Y3ScC2S2 in P3m1, #156 | r2SCAN shifted to the HSE06 gap | n(0): 3.31 | ε_∞: 11.0 | n at 589 nm: 3.32 | optical birefringence (λ → ∞): 0.358 | birefringence Δn at 589 nm: 0.349 | direct absorption edge (α = 1 μm⁻¹): 1.03 eV
Li4SmTm3Te8 in R-3m, #166 | r2SCAN+rVV10 shifted to the HSE06 gap | n(0): 2.77 | ε_∞: 7.68 | n at 589 nm: 3.15 | optical birefringence (λ → ∞): 0.139 | birefringence Δn at 589 nm: 0.275 | direct absorption edge (α = 1 μm⁻¹): 2.78 eV
C6H10N8O5 in P-1, #2 | r2SCAN+rVV10 shifted to the HSE06 gap | n(0): 1.72 | ε_∞: 2.97 | n at 589 nm: 1.75 | optical birefringence (λ → ∞): 0.369 | birefringence Δn at 589 nm: 0.406 | Abbe number: 31
Ag5Cu3HP4O16 in C2/c, #15 | r2SCAN shifted to the HSE06 gap | n(0): 1.87 | ε_∞: 3.49 | n at 589 nm: 1.93 | optical birefringence (λ → ∞): 0.056 | birefringence Δn at 589 nm: 0.077 | Abbe number: 15
Na2Ge3P3 in C2/m, #12 | r2SCAN shifted to the HSE06 gap | n(0): 2.92 | ε_∞: 8.55 | n at 589 nm: 3.36 | optical birefringence (λ → ∞): 0.233 | birefringence Δn at 589 nm: 0.222 | direct absorption edge (α = 1 μm⁻¹): 2.31 eV
Ba2GaWO6 in R-3m, #166 | r2SCAN+U shifted to the HSE06 gap | n(0): 2.21 | ε_∞: 4.87 | n at 589 nm: 2.14 | optical birefringence (λ → ∞): 0.073 | birefringence Δn at 589 nm: 0.019 | direct absorption edge (α = 1 μm⁻¹): 1.25 eV
KNbSiO5 in C2/c, #15 | r2SCAN shifted to the HSE06 gap | n(0): 1.94 | ε_∞: 3.77 | n at 589 nm: 2.00 | optical birefringence (λ → ∞): 0.146 | birefringence Δn at 589 nm: 0.164 | Abbe number: 23
Ba3EuBr8 in I4/mmm | r2SCAN+rVV10 shifted to the HSE06 gap | n(0): 1.73 | ε_∞: 3.00 | n at 589 nm: 1.76 | optical birefringence (λ → ∞): 0.000 | birefringence Δn at 589 nm: 0.000 | Abbe number: 44